DFT results

When bismuth copper sulfide (BiCuS) (P1, #1) is calculated with r²SCAN+SOC (remark: The undoped crystal's own electrons and holes change the coefficient by 10 μV/K or more up to 10²¹ per cm³ at 300 K, up to 10²¹ at 600 K and up to 10²¹ at 900 K, and the second set's often at heavier doping and lower temperature too. Those values, of which some even have their sign reversed, hang on the overlap, and on giving electrons and holes the same relaxation time. r2SCAN can close a real gap. HSE06 gives these bands no gap), the thermopower S (undoped, T = 300 K) is 4 μV K⁻¹, the thermopower S (undoped, T = 600 K) is 2 μV K⁻¹ and the thermopower S (undoped, T = 900 K) is -2 μV K⁻¹.
When electrons in AgCuZnSiTe4 (I-4) is calculated with r²SCAN+SOC (remark: The undoped crystal's own electrons and holes change the coefficient by 10 μV/K or more up to 10¹⁸ per cm³ at 600 K and up to 10¹⁹ at 900 K, and the second set's often at heavier doping and lower temperature too. Those values hang on the gap, and on giving electrons and holes the same relaxation time. r2SCAN usually makes a gap too narrow. HSE06 gives these bands a gap of 0.79 eV), the maximum PF/τ at 600 K with a Seebeck coefficient of at least 100 μV/K in magnitude is 15 ×10¹⁰ W/(m K² s) and the maximum PF/τ at 900 K with a Seebeck coefficient of at least 100 μV/K in magnitude is 28 ×10¹⁰ W/(m K² s).